{"compound": "cadmium mercury sulfide Cd2HgS3", "space_group": "P3m1", "system": "neutral V_S (site 4 of 6), 36-atom cell, from the pure elements", "method": "PET-OMat-S (machine-learned potential)", "defect formation energy [eV]": 1.94}
{"compound": "vanadium molybdenum boride VMoB4", "space_group": "Pmmm", "system": "neutral Vac_V, 24-atom cell, from the pure elements", "method": "DFT-PBEsol", "defect formation energy [eV]": 1.82}
{"compound": "hafnium zirconium nitride Hf3Zr2N5", "space_group": "Immm", "system": "neutral Zr_Hf (site 2 of 2), 30-atom cell, from the pure elements", "method": "PET-OMAD-S (machine-learned potential)", "defect formation energy [eV]": -0.13}
{"compound": "CNNbTa", "space_group": "R3m", "system": "neutral V_C, 28-atom cell, from the pure elements", "method": "DFT (LDA)", "defect formation energy [eV]": 1.00}
{"compound": "AsGaInSb", "space_group": "R3m", "system": "neutral Ga_i, 28-atom cell, from the pure elements", "method": "DFT-PBEsol", "remark": "doubtful: it includes the strain energy of another functional's geometry", "defect formation energy [eV]": 0.98}
{"compound": "GeSb2Se4", "system": "neutral Se_Ge in a sheet, 28-atom cell, from the pure elements", "method": "rev-vdW-DF2", "defect formation energy [eV]": 1.08}
{"compound": "NaLuS2 (sodium lutetium sulfide)", "space_group": "R-3m", "system": "neutral V_S, 28-atom cell, from the pure elements", "method": "DFT-PBE", "defect formation energy [eV]": 4.58}
{"compound": "Se (selenium)", "space_group": "P3121", "system": "neutral Se_i, 27-atom cell, from the pure elements", "method": "DFT-PBEsol", "defect formation energy [eV]": 2.23}
{"compound": "gold indium tin antimonide Au2InSnSb2", "space_group": "R3m", "system": "neutral Au_Sn, 24-atom cell, from the pure elements", "method": "DFT-PBE", "defect formation energy [eV]": 0.13}
{"compound": "Heusler Ag2LiSn", "system": "neutral Li_Ag, 32-atom cell, from the pure elements", "method": "MACE-MPA-0 (machine-learned potential)", "defect formation energy [eV]": -0.54}
{"compound": "Al5B2P7", "space_group": "Cm", "system": "neutral V_P (next to 2 B), 28-atom cell, from the pure elements", "method": "DFT (LDA)", "remark": "doubtful: it includes the strain energy of another functional's geometry", "defect formation energy [eV]": 4.10}
{"compound": "GeSi3", "space_group": "Imm2", "system": "neutral Ge_i, 32-atom cell, Si-rich", "method": "PET-MAD-S 1.6 (machine-learned potential)", "defect formation energy [eV]": 3.37}
{"compound": "chalcopyrite MgSiAs2", "space_group": "I-42d", "system": "neutral H interstitial, 32-atom cell, from the pure elements", "method": "optB88-vdW", "remark": "doubtful: it includes the strain energy of another functional's geometry", "defect formation energy [eV]": 1.90}
{"compound": "TaNbO5", "space_group": "Pmm2", "system": "neutral H interstitial, 28-atom cell, from the pure elements", "method": "DFT-PBE", "defect formation energy [eV]": 2.68}
{"compound": "AgSnSe2 (silver tin diselenide)", "space_group": "R-3m", "system": "neutral V_Se, 28-atom cell, from the pure elements", "method": "DFT-PBE", "defect formation energy [eV]": 1.47}
{"compound": "Ge3Si", "space_group": "P3m1", "system": "neutral V_Ge (site 2 of 6), 32-atom cell, Ge-rich", "method": "DFT-PBEsol", "remark": "doubtful", "defect formation energy [eV]": 2.13}
{"compound": "cubic rubidium cadmium trifluoride", "system": "neutral V_F, 40-atom cell, from the pure elements", "method": "DFT-PBE", "defect formation energy [eV]": 4.81}
{"compound": "Be12Pt", "space_group": "I4/mmm", "system": "neutral C interstitial, 52-atom cell, Pt-rich", "method": "DFT-r2SCAN", "defect formation energy [eV]": 3.31}
{"compound": "scandium indium nitride Sc4InN5", "space_group": "R-3m", "system": "neutral V_N (site 1 of 3), 30-atom cell, from the pure elements", "method": "DFT (LDA)", "remark": "doubtful: it includes the strain energy of another functional's geometry", "defect formation energy [eV]": 4.06}
{"compound": "C2SiTi", "space_group": "P63mc", "system": "neutral Si_C (next to 3 Si and 1 Ti), 32-atom cell, from the pure elements", "method": "DFT-r2SCAN", "remark": "doubtful: it includes the strain energy of another functional's geometry", "defect formation energy [eV]": 3.23}
{"compound": "L12 AlFe3", "space_group": "Pm-3m", "system": "neutral Fe vacancy, 32-atom cell, Fe-rich", "method": "SevenNet-l3i5 (machine-learned potential)", "defect formation energy [eV]": 1.71}
{"compound": "GeSi2", "space_group": "P3m1", "system": "neutral Li_i, 24-atom cell, Ge-rich", "method": "DFT-PBEsol", "defect formation energy [eV]": 0.23}
{"compound": "Cd5SSe6Zn2", "space_group": "R3m", "system": "neutral Cd_Zn (site 2 of 2), 42-atom cell, from the pure elements", "method": "r²SCAN+D3(BJ)-ATM", "remark": "doubtful: it includes the strain energy of another functional's geometry", "defect formation energy [eV]": -0.04}
{"compound": "magnesium cadmium zinc oxide MgCd2ZnO4", "space_group": "Pm", "system": "neutral Zn_Cd (site 1 of 2), 32-atom cell, from the pure elements", "method": "DFT-PBE", "defect formation energy [eV]": -0.78}
{"compound": "magnesium zinc oxide Mg4Zn3O7", "space_group": "C2/m", "system": "neutral V_Zn (site 2 of 2), 56-atom cell, from the pure elements", "method": "r²SCAN+D4", "remark": "doubtful: it includes the strain energy of another functional's geometry", "defect formation energy [eV]": 4.79}
{"compound": "AsCuSiZr", "space_group": "P4/nmm", "system": "neutral Si_Cu, 32-atom cell, from the pure elements", "method": "DFT-PBE", "defect formation energy [eV]": 2.06}
{"compound": "iron zinc mercury antimonide Fe2ZnHgSb4", "space_group": "P-3m1", "system": "neutral Zn_Hg, 48-atom cell, from the pure elements", "method": "DFT-PBEsol", "defect formation energy [eV]": -0.13}
{"compound": "magnesium hafnium tantalum oxide MgHfTa2O8", "space_group": "P2", "system": "neutral H_i, 24-atom cell, from the pure elements", "method": "PET-OMat-S+D3(BJ) (machine-learned potential)", "defect formation energy [eV]": 0.64}
{"compound": "tungsten molybdenum selenide WMoSe4", "space_group": "P-3m1", "system": "neutral Se_Mo, 36-atom cell, from the pure elements", "method": "PBE+D3(BJ)", "defect formation energy [eV]": 4.89}
{"compound": "CN2Nb3", "space_group": "P-6m2", "system": "neutral V_C, 24-atom cell, from the pure elements", "method": "AM05", "remark": "doubtful: it includes the strain energy of another functional's geometry", "defect formation energy [eV]": 1.97}
{"compound": "rock-salt ScN", "space_group": "Fm-3m", "system": "neutral C interstitial, 54-atom cell, Sc-rich", "method": "SevenNet-0 (machine-learned potential)", "defect formation energy [eV]": 3.71}
{"compound": "magnesium cadmium gallium oxide MgCdGa4O8", "space_group": "F-43m", "system": "neutral V_O (next to 3 Ga and 1 Mg), 28-atom cell, from the pure elements", "method": "SevenNet-l3i5 (machine-learned potential)", "defect formation energy [eV]": 5.94}